{"formula": "HfTiW2As4", "sg": "Cm", "xc": "LDA", "computed E_gap [eV]": 0.00}
{"formula": "(100)-oriented AgGaSc surface", "sg": "Immm", "case": "d_slab = 6.7 Å", "xc": "PBEsol", "WF [eV]": 4.29}
{"formula": "Au3BaGe", "sg": "P4/nmm", "case": "Au-site In (site 1 of 3), 8.33% In-doped", "xc": "r2SCAN", "density of states N(E) averaged over approximately EF ± 0.4 eV [states/eV per atom]": 0.383}
{"formula": "B2 PdAl", "sg": "Pm-3m", "case": "Na substituting for Pd, 1 in 16", "xc": "r2SCAN+SOC", "density of states N(E) averaged over approximately EF ± 0.4 eV [states/eV per atom]": 0.313}
{"formula": "Ni4Zn3Ge", "sg": "Fmmm", "xc": "PBEsol", "atomic volume [Å³ per atom]": 11.7}
{"formula": "ClScSe", "sg": "Pmmn", "xc": "HSE06+D3", "effective mass of electrons [mₑ]": 2.22}
{"formula": "(11-20)-oriented B2InNb4P surface", "sg": "P-6m2", "case": "d_slab = 6.5 Å", "xc": "SG4", "computed E_gap [eV]": 0.00}
{"formula": "AuCuSn2", "sg": "P-3m1", "case": "neutral Cu-site vacancy (next to 1 Au, 1 Cu and 6 Sn), 36-atom host supercell", "xc": "PBEsol", "density of states N(E) averaged over approximately EF ± 0.4 eV [states/eV per atom]": 0.351}
{"formula": "thortveitite-type scandium pyrogermanate", "sg": "C2/m", "case": "Sc-site Y, 1-in-6 replacement", "xc": "PBEsol", "substitutional energy [eV]": -0.60}
{"formula": "Ca2YAg", "sg": "P4mm", "case": "(110) surface, 7.7 Å film", "xc": "HSE06", "remark": "doubtful: it includes the strain energy of another functional's geometry", "surface energy [J/m²]": 0.61}
{"formula": "Al2Te2ClBr", "sg": "Cm", "case": "neutral Br interstitial, 36-atom cell, from the pure elements", "xc": "r2SCAN", "remark": "doubtful: it includes the strain energy of another functional's geometry", "E_f [eV]": 0.64}
{"formula": "(001)-oriented P4W surface", "sg": "C2/c", "case": "d_slab = 8.1 Å", "xc": "r2SCAN", "surface energy [J/m²]": 1.09}
{"formula": "(001)-oriented scheelite-type holmium orthovanadate surface", "case": "d_slab = 11.1 Å", "xc": "HSE12s", "E_vac − E_VBM [eV]": 8.64}
{"formula": "Cd2Hg2MgTe5", "sg": "Cm", "case": "Hg-site Ga (site 1 of 2), 1-in-6 replacement", "xc": "HSE06", "remark": "doubtful", "substitutional energy [eV]": 0.59}
{"formula": "CsNaZnS2", "sg": "C2/c", "xc": "SOGGA", "computed E_gap [eV]": 2.48}
{"formula": "CuInSc", "sg": "P6_3/mmc", "xc": "r2SCAN+SOC", "remark": "doubtful: it includes the strain energy of another functional's geometry", "enthalpy of formation [eV per atom]": -0.40}
{"formula": "LuS6ScY2", "sg": "C2/m", "xc": "PBEsol", "enthalpy of formation [eV per atom]": -2.09}
{"formula": "ordered Ge1.5Si5.5C", "sg": "P1", "case": "C-site N (next to 4 Si), 1-in-4 replacement", "xc": "r2SCAN", "density of states N(E) averaged over approximately EF ± 0.4 eV [states/eV per atom]": 0.133}
{"formula": "(010)-oriented S3Sc6Se2 surface", "sg": "C2/m", "case": "d_slab = 5.5 Å", "xc": "HSE06", "remark": "doubtful: it includes the strain energy of another functional's geometry", "surface energy [J/m²]": 1.02}
{"formula": "F7InLu2", "sg": "Cmmm", "xc": "HSE06", "computed E_gap [eV]": 5.12}
{"formula": "gamma titanium aluminide", "xc": "r2SCAN", "lattice constant a [Å]": 2.815, "cell length c [Å]": 4.053, "observed": "TiAl (tetragonal P4/mmm): a = 2.826, c = 4.074 Å (phase in multiphase Dy-doped Ti-Al alloy, XRD Rietveld refinement)"}
{"formula": "InSb", "sg": "P3m1", "case": "As substituting for In, 1 in 18", "xc": "HSE06", "substitutional energy [eV]": 1.58}
{"formula": "Sc3Bi2Se", "sg": "C2/m", "case": "Pb substituting for Bi (site 2 of 3), 1 in 12", "xc": "r2SCAN", "density of states N(E) averaged over approximately EF ± 0.4 eV [states/eV per atom]": 0.412}
{"formula": "(100)-oriented rubidium hydrosulfide surface", "sg": "Cmcm", "case": "d_slab = 7.3 Å", "xc": "HSE06", "computed E_gap [eV]": 3.83}
{"formula": "Ag5Cu3", "sg": "Pmm2", "case": "Ag-site In (next to 7 Ag and 6 Cu), 1-in-20 replacement", "xc": "LDA", "remark": "doubtful: it includes the strain energy of another functional's geometry", "substitutional energy [eV]": -0.27}
{"formula": "ordered InAs0.25Sb0.75", "sg": "I-42m", "xc": "PBEsol", "VRH shear modulus G [GPa]": 21.53, "Hill-averaged Young's modulus [GPa]": 55.81, "elastic stiffness coefficient c11 [GPa]": 64.83, "elastic stiffness coefficient c12 [GPa]": 35.90, "elastic stiffness coefficient c13 [GPa]": 36.00, "elastic stiffness coefficient c33 [GPa]": 64.48}
{"formula": "LaLiPtSn", "sg": "F-43m", "case": "Pt-site Au, 1-in-8 replacement", "xc": "SOGGA11", "substitutional energy [eV]": 1.24}
{"formula": "Rb3NbSe3Te", "sg": "R3m", "case": "neutral Nb interstitial, 32-atom cell", "xc": "PBEsol+DMFT", "maximum long-time d-shell magnetic moment in the paramagnetic phase [Bohr magnetons]": 1.353, "highest instantaneous on-site magnetic moment of the d electrons [Bohr magnetons]": 2.026}
{"formula": "(010)-oriented N2NbOY surface", "sg": "Pmc2_1", "case": "d_slab = 12.3 Å", "xc": "HSE06", "computed minimum vertical band gap [eV]": 3.263}
{"formula": "(100)-oriented AlB5N6 surface", "sg": "C2", "case": "d_slab = 7.9 Å", "xc": "r2SCAN+rVV10", "remark": "doubtful: it includes the strain energy of another functional's geometry", "surface energy [J/m²]": 2.57}
{"formula": "ordered AgBr0.5I0.5", "sg": "P6_3mc", "case": "2D form, layer count 1", "xc": "PET-OMAD-S+D3(BJ) (machine-learned potential)", "cleavage energy [J/m²]": 0.44}
{"formula": "Ir3RuO8", "sg": "R-3", "xc": "MACE-MPA-0 (machine-learned potential)", "enthalpy of formation [eV per atom]": -0.90}